CoIrZrMg (F-43m), substitutional Ni impurity at the Co site, 1 in 8 by DFT (LDA) -> density of electronic states g(E) within roughly 0.4 eV on either side of the Fermi level 0.518 states/eV per atom, largest on-site spin moment 0.001 μB
NbCaSi<sub>2</sub>O<sub>7</sub> (C2), neutral vacant O site (site 2 of 4), 33-atom cell by DFT (r2SCAN) -> density of electronic states g(E) within roughly 0.4 eV on either side of the Fermi level 0.372 states/eV per atom
lead(IV) oxide (Pnma), substitutional H impurity at the O site (4-fold site), 1 in 16 by DFT (r2SCAN) -> density of electronic states g(E) within roughly 0.4 eV on either side of the Fermi level 0.075 states/eV per atom
PdLa (Pnma) by TM -> density of electronic states g(E) within roughly 0.4 eV on either side of the Fermi level 0.780 states/eV per atom
CrTi<sub>2</sub>Zr<sub>2</sub>N<sub>5</sub> (R3m), neutral vacant Zr site (site 1 of 2), 40-atom cell by DFT (r2SCAN) -> density of electronic states g(E) within roughly 0.4 eV on either side of the Fermi level 0.305 states/eV per atom, spin polarization P close to the Fermi level -8.05 %, total magnetic moment per cell 9.175 μB, largest on-site spin moment 2.421 μB
hcp elemental silver (P6<sub>3</sub>/mmc), substitutional Hf atom, 1 in 36 by MS0 -> density of electronic states g(E) within roughly 0.4 eV on either side of the Fermi level 0.320 states/eV per atom
moncheite (platinum ditelluride), substitutional Ti impurity at the Pt site, 16.7% Ti by r2SCAN+SOC -> density of electronic states g(E) within roughly 0.4 eV on either side of the Fermi level 0.394 states/eV per atom, total magnetic moment per cell 0.569 μB, largest on-site spin moment 0.536 μB, maximum absolute local orbital moment 0.012 μB
Sr2Ir2InSi (P4mm), neutral Sr vacancy (9-fold site), 24-atom cell by hybrid DFT (HSE06) -> density of electronic states g(E) within roughly 0.4 eV on either side of the Fermi level 0.322 states/eV per atom
Fe6CoPtNi4 (Cm), neutral Pt-on-Ni antisite (site 3 of 4), 36-atom cell by hybrid DFT (HSE06) -> density of electronic states g(E) within roughly 0.4 eV on either side of the Fermi level 0.340 states/eV per atom, spin polarization P close to the Fermi level -36.59 %, total magnetic moment per cell 70.63 μB, largest on-site spin moment 3.372 μB
SnGaCa (P6<sub>3</sub>/mmc), neutral vacant Ca site (next to 6 Sn), 36-atom cell by DFT (PBEsol) -> density of electronic states g(E) within roughly 0.4 eV on either side of the Fermi level 0.184 states/eV per atom
Zn<sub>3</sub>CuHf<sub>4</sub> (P4/mmm) by rev-vdW-DF2 -> density of electronic states g(E) within roughly 0.4 eV on either side of the Fermi level 0.733 states/eV per atom
Cu14ZnGe (Amm2), neutral Cu vacancy (site 1 of 7), 48-atom cell by r2SCAN+D3(BJ)-ATM+SOC -> density of electronic states g(E) within roughly 0.4 eV on either side of the Fermi level 0.302 states/eV per atom
Mo<sub>3</sub>W<sub>2</sub>Nb (Cmmm), neutral W on the Mo site (next to 4 Mo and 4 W), 36-atom cell by DFT (PBEsol) -> density of electronic states g(E) within roughly 0.4 eV on either side of the Fermi level 0.484 states/eV per atom
Sn<sub>6</sub>Ag<sub>12</sub>Au (R-3), neutral interstitial O atom, 38-atom cell by DFT (r2SCAN) -> density of electronic states g(E) within roughly 0.4 eV on either side of the Fermi level 0.318 states/eV per atom
CoAg3Cu4 (R3m), Zn substituting for Cu (next to 6 Ag and 6 Cu), 6.25% Zn by DFT (PBEsol) -> density of electronic states g(E) within roughly 0.4 eV on either side of the Fermi level 0.497 states/eV per atom, spin polarization P close to the Fermi level -42.36 %, total magnetic moment per cell 6.583 μB, largest on-site spin moment 1.682 μB
Pd3Ag (Cmmm) by r2SCAN+D3(BJ) -> density of electronic states g(E) within roughly 0.4 eV on either side of the Fermi level 1.001 states/eV per atom
Al<sub>2</sub>PtV (P4/mmm), substitutional Au impurity at the Pt site, 1 in 8 by DFT (PBEsol) (remark: doubtful: the average over energy may be far from the value at the Fermi level itself, and can even change the other way) -> density of electronic states g(E) within roughly 0.4 eV on either side of the Fermi level 0.758 states/eV per atom
Co<sub>3</sub>AsO<sub>8</sub> (R-3m), neutral As self-interstitial, 48-atom cell by DFT (r2SCAN) -> density of electronic states g(E) within roughly 0.4 eV on either side of the Fermi level 0.338 states/eV per atom, spin polarization P close to the Fermi level -58.33 %, total magnetic moment per cell 7 μB, largest on-site spin moment 2.492 μB
Sc<sub>5</sub>Si<sub>3</sub> (P6<sub>3</sub>/mcm) by optB88-vdW -> density of electronic states g(E) within roughly 0.4 eV on either side of the Fermi level 0.704 states/eV per atom
Al<sub>2</sub>Cu<sub>4</sub>TiSc (Fddd), substitutional Lu impurity at the Sc site, 1 in 4 by HISS -> density of electronic states g(E) within roughly 0.4 eV on either side of the Fermi level 0.234 states/eV per atom
Sn<sub>4</sub>SiGe<sub>3</sub> (Pmm2) by DFT (r2SCAN) -> density of electronic states g(E) within roughly 0.4 eV on either side of the Fermi level 0.099 states/eV per atom
Sc4InAl (Amm2) by DFT (PBEsol) -> density of electronic states g(E) within roughly 0.4 eV on either side of the Fermi level 1.161 states/eV per atom
Al<sub>2</sub>Mo<sub>4</sub>WTa (R-3m), neutral Al on the Mo site (8-fold site), 32-atom cell by r2SCAN+SOC -> density of electronic states g(E) within roughly 0.4 eV on either side of the Fermi level 0.816 states/eV per atom
Zr3AlC2 MAX phase (P63/mmc), Hf substituting for Zr (3-fold site), 1 in 24 by DFT (PBEsol) -> density of electronic states g(E) within roughly 0.4 eV on either side of the Fermi level 0.305 states/eV per atom